GaBNP [P3m1]; DFT (r2SCAN); a 3.189 Å; c lattice constant 5.360 Å; theoretical density 4.415 g cm⁻³; mean nearest-neighbour distance 1.780 Å; distance from phosphorus to the closest atom in its first coordination shell 1.981 Å; largest P–ligand distance in the first coordination shell 1.981 Å
spinel nickel germanate; hybrid DFT (HSE06) (remark: without LO-TO splitting); maximum zone-center phonon frequency (no LO-TO splitting) 771 1/cm
Ni-Au-In compound NiAu₃In₈ [Pm-3m, No. 221]; OFR2; average DOS within approximately ±0.4 eV of the Fermi level 0.361 states/eV per atom
Na₂Zn₂GeSn [P-6m2, No. 187]; DFT (r2SCAN); bulk elastic modulus 30 GPa
HfSnS₂Se₂ [Cm, No. 8], -3% strain applied along the [001] axis; HSE06+D3(BJ); volume 22.8 Å³ per atom
PbMgCd₂TeSSe₂ [P1, No. 1]; hybrid DFT (HSE06) (remark: doubtful: it includes the strain energy of another functional's geometry); formation energy referenced to the Cm phases of PbCd₃TeSSe₂ and PbMg₃TeSSe₂ -0.207 meV/atom
GeSiC [Imm2, No. 44], +1.5% strain applied along the [100] axis; WC; average DOS within approximately ±0.2 eV of the Fermi level 0.072 states/eV per atom
Lu₄Se₅S [Pm, No. 6]; LMBJ; hole conductivity effective mass (directional harmonic mean) 1.121 m_e
LaInN [P4/nmm]; rMS-RPBEl; E_f -0.62 eV/atom
La3Tl3Se2STe3 [Cm]; MS0; E_f -1.37 eV/atom
La-Pd-Zn compound LaPd₄Zn₂ [I4/mmm, No. 139]; HSE12+SOC; calculated VBM–CBM gap 0.00 eV
Nb-Ni compound Nb₂Ni [Fmmm, No. 69]; hybrid DFT (HSE06); average DOS within approximately ±0.2 eV of the Fermi level 0.607 states/eV per atom; mean Fermi velocity ⟨vF⟩ 5.586 10⁵ m/s; polycrystalline shear modulus in the Voigt-Reuss-Hill approximation 67.29 GPa; Young's modulus (Voigt–Reuss–Hill average) 181.1 GPa; isotropic Poisson ratio (VRH) 0.345; aggregate compressional wave velocity VP 5.661 km s⁻¹
KCdSb (potassium cadmium antimonide) [P6₃/mmc, No. 194]; DFT (r2SCAN); frequency of the lowest Γ-point optical mode (negative values denote imaginary frequencies) 33.52 1/cm
Hf-Nb compound HfNb₄ [Fmmm, No. 69]; DFT-PBEsol; average DOS within approximately ±0.4 eV of the Fermi level 1.381 states/eV per atom; largest normal-mode wavenumber at the simulation cell's Brillouin-zone center 220.4 1/cm
IrPdSi (iridium palladium silicide) [F-43m, No. 216]; LDA+SOC; calculated VBM–CBM gap 0.00 eV
Au₂AlGaSSe₃ [P1, No. 1]; DFT-PBEsol; average bond length from Al to its 4 closest atoms 2.393 Å
zinc indium selenide [R3m, No. 160], at the lattice parameters of ZnIn₂S₄; r²SCAN+D3(BJ); mean nearest-neighbour distance 2.465 Å; average distance from the Se site to its first coordination shell 2.538 Å
Na₂BaSnBr₆ (sodium barium tin bromide) [R3, No. 146]; r²SCAN+SOC; E_f -1.80 eV/atom
Na₂InAlS₄ (sodium indium aluminum sulfide) [I-4, No. 82]; G0W0+BSE; refractive index at λ = 589 nm from the Bethe–Salpeter equation 2.157
KRbAg₂O₄ (potassium rubidium silver oxide) [Amm2, No. 38]; r²SCAN+D4; relative permittivity εr (electronic contribution, averaged over directions) 3.933; static refractive index n(0) averaged over directions 1.983
YInSe₃ (yttrium indium selenide) [R3c, No. 161]; DFT-PBEsol (remark: doubtful); ε(0) 22.4
Hf-Pt-Zn compound Hf₃PtZn₂ [P-3m1, No. 164]; optB86b-vdW; volume 17.8 Å³ per atom
Zr-Mg compound Zr₃Mg [Pmmm, No. 47]; HISS; volume 23.4 Å³ per atom
HfZrPt2S8 [C2/m]; PET-OMat-S+D3(BJ) (machine-learned potential); polycrystalline shear modulus in the Voigt-Reuss-Hill approximation 33.09 GPa; Young's modulus (Voigt–Reuss–Hill average) 80.38 GPa; largest normal-mode wavenumber at the simulation cell's Brillouin-zone center 348.9 1/cm; formation energy referenced to the P-3m1 phases of HfPtS₄ and ZrPtS₄ 0.306 meV/atom; isotropic Poisson ratio (VRH) 0.214